Computed values

## barium manganese tantalate (space group P-3m1)
r2SCAN+U results
ab-plane hole mass: 2.0 mₑ
m_h* along c: 2.1 mₑ

## AmGeF7 (space group P2_1)
r2SCAN shifted to the HSE06 gap results
energy at which direct absorption first reaches 1 per micrometre: 3.66 eV
calculated offset of the absorption onset above the band gap: 0.00 eV
energy at which direct absorption first reaches 10 per micrometre: 7.58 eV
coefficient of direct absorption for 589 nm light: 0.00 per μm
limiting efficiency of a 0.5-micrometre-thick solar cell based on the direct absorption spectrum: 0.6 %

## cesium vanadium fluoride CsV3F9 (space group P6/mmm)
r2SCAN+U results
ε_1 at 633 nm: 2.0
imaginary permittivity ε″ at 633 nm: 0.02

## antiperovskite InSc3N (space group Pm-3m)
DFT-r2SCAN results
ε_1 at 633 nm: 2.3
imaginary permittivity ε″ at 633 nm: 21

## NiPd5Pt2 intermetallic (space group I4/mmm)
DFT-r2SCAN results
V/N: 15 Å³/atom

## ScPd2 (space group Pnma)
DFT-r2SCAN results
unscreened Drude plasma energy: 3.76 eV
unscreened plasma energy (minimum over polarisation directions): 3.65 eV
lowest plasmon frequency: 9.84 eV
fraction of incident sunlight absorbed by an opaque specimen: 47 %
visible light transmittance of a 10 nm film: 28 %
hyperbolic bandwidth: 0.00 eV

## LiPr2IrO6 (space group P21/c)
DFT-r2SCAN results
elastic tensor component C46: 4.3 GPa

## Ho5Ga3 intermetallic (space group P6_3/mcm)
DFT-r2SCAN results
total magnetization excluding 4f moments: 0.82 μB per formula unit
magnetization μ₀M without 4f moments: 0.046 T
Fermi-level spin polarization in percent (4f moments excluded): 2

## BaPd2GaSn intermetallic (space group P4/nmm)
DFT-r2SCAN results
modulus of rigidity: 25.5 GPa
Young's modulus (Y): 68.8 GPa
ν: 0.35
mass density: 7.87 g/cm³
bulk modulus −V(∂P/∂V): 76.0 GPa
universal anisotropy: 0.38

## Sr5Ga2Sn5 intermetallic (space group C2/m)
DFT-r2SCAN results
formation enthalpy: -0.6 eV per atom

## terbium neptunium nitride Tb2NpN4 (space group Pbam)
r2SCAN shifted to the HSE06 gap results
static index of refraction (electronic only): 2.71
optical permittivity ε_opt: 7.35
refractive index at 589 nm: 2.87
long-wavelength Δn: 0.057
589 nm birefringence: 0.048
energy at which direct absorption first reaches 1 per micrometre: 2.89 eV

## ScMg8Pt6 (space group R-3)
DFT-r2SCAN results
⟨V_Bader⟩(Sc): 10.9 Å^3
⟨V_Bader⟩(Mg): 6.4 Å^3
⟨V_Bader⟩(Pt): 36.2 Å^3

## LaPd2Zn intermetallic (space group Pnma)
DFT-r2SCAN results
3d orbital population per Zn atom (occupied states): 9.9
occupied Zn 3d band center relative to the Fermi level: -7.36 eV

## cobalt plutonium fluoride CoPuF6 (space group R-3)
DFT-HSE06 results
calculated energy band gap: 2.5 eV

## CdBiO2I (space group P2_1/m)
r2SCAN+rVV10 shifted to the HSE06 gap results
static index of refraction (electronic only): 2.29
optical permittivity ε_opt: 5.25
refractive index at 589 nm: 2.40
long-wavelength Δn: 0.120
589 nm birefringence: 0.139
Abbe no.: 15

## ScWB4 (space group P6/mmm)
DFT-r2SCAN results
DOS at the Fermi level: 0.26 per eV per atom

## Fe5Zn3 intermetallic (space group Cmmm)
DFT-r2SCAN results
elastic tensor component C44: 134 GPa
elastic tensor component C55: 109 GPa
elastic tensor component C66: 98.8 GPa

## barium zinc germanide BaZnGe (space group P6_3/mmc)
DFT-r2SCAN results
⟨V_Bader⟩(Ba): 28.8 Å^3
⟨V_Bader⟩(Zn): 21.7 Å^3
⟨V_Bader⟩(Ge): 32.2 Å^3

## C10H12N2O6S2 (space group P2_1/c)
r2SCAN+rVV10 results
energy above the hull (EAH): 211 meV per atom
cohesive energy per atom: 4.73 eV per atom
mass density: 1.84 g/cm³

## Mg8PdCu2 intermetallic (space group C2/m)
DFT-r2SCAN results
shortest Mg–Cu bond length: 2.65 Å
shortest Mg–Pd bond length: 2.71 Å

## CsTlW2O8 (space group P-3m1)
r2SCAN shifted to the HSE06 gap results
energy at which direct absorption first reaches 1 per micrometre: 5.09 eV
calculated offset of the absorption onset above the band gap: 0.20 eV
energy at which direct absorption first reaches 10 per micrometre: 5.65 eV
coefficient of direct absorption for 589 nm light: 0.00 per μm
limiting efficiency of a 0.5-micrometre-thick solar cell based on the direct absorption spectrum: 0.0 %

## Sc3Sn5 intermetallic (space group Fddd)
DFT-r2SCAN results
ρλ product along the least favorable axis: 32.1 ×10⁻¹⁶ Ω m²

## LaGa4 intermetallic (space group I4/mmm)
DFT-r2SCAN results
elastic tensor component C11: 77.9 GPa
elastic tensor component C12: 73.4 GPa
elastic tensor component C13: 59.4 GPa
elastic tensor component C33: 120 GPa
elastic tensor component C44: 53.4 GPa
elastic tensor component C66: 33.6 GPa

## Pd14AgAl intermetallic (space group Amm2)
DFT-r2SCAN results
formation enthalpy: -0.1 eV per atom

## La2Ni2Pd5In (space group P4/mbm)
DFT-r2SCAN results
La-site V_zz: 2.31 ×10²¹ V/m²
La-site field-gradient asymmetry parameter: 0.96
magnitude of the La quadrupole coupling constant: 11.5 MHz
highest NQR transition frequency for La: 2.22 MHz
Ni-site V_zz: -6.24 ×10²¹ V/m²
Ni-site field-gradient asymmetry parameter: 0.70

## barium tin oxide Ba6SnO2 (space group C2/m)
r2SCAN+rVV10 results
formation enthalpy: -1.4 eV per atom

## yttrium scandium indium telluride YSc2In3Te6 (space group C2/m)
r2SCAN+rVV10 results
elastic tensor component C11: 66.5 GPa
elastic tensor component C12: 17.3 GPa
elastic tensor component C13: 23.0 GPa
elastic tensor component C22: 66.9 GPa
elastic tensor component C23: 22.9 GPa
elastic tensor component C33: 58.0 GPa

## Yb3P2S8 (space group P-3m1)
DFT-HSE06 results
calculated energy band gap: 1.0 eV

## LuPtIn (space group P-62m)
DFT-r2SCAN results
N(E_F) with SOC: 0.62 per eV per atom

## Ba2Au4In2Al intermetallic (space group I4/mmm)
DFT-r2SCAN results
mean net atomic charge of Ba from Bader analysis: 1.34 e
mean net atomic charge of Au from Bader analysis: -1.14 e
mean net atomic charge of In from Bader analysis: 0.13 e
mean net atomic charge of Al from Bader analysis: 1.61 e

## InSb2Te (space group P4/mmm)
r2SCAN+rVV10 results
elastic tensor component C11: 82.5 GPa
elastic tensor component C12: 58.9 GPa
elastic tensor component C13: 23.4 GPa
elastic tensor component C33: 137 GPa
elastic tensor component C44: 17.5 GPa
elastic tensor component C66: 48.5 GPa

## SmAuSn (space group P63mc)
DFT-r2SCAN results
Sn-site V_zz: 9.40 ×10²¹ V/m²
Sn-site field-gradient asymmetry parameter: 0.00